{"formula": "TiO2 anatase", "case": "(101) film at -3% biaxial strain, space group C2/m, the ideal anatase cell's axes", "xc": "PBEsol", "remark": "the same calculation in r2SCAN+rVV10 missed its lab check; r2SCAN+rVV10 missed a lab check of how strain shifts anatase's soft mode", "soft-mode frequency (E ∥ a) [cm⁻¹]": 201, "frequency of the soft mode polarized along b [cm⁻¹]": 282, "soft-mode frequency along the c axis [cm⁻¹]": 353, "proportion of the ionic dielectric response along a arising from the soft phonon": 0.85, "soft-mode fraction of the ionic dielectric constant along b": 0.57, "proportion of the ionic dielectric response along c arising from the soft phonon": 0.90}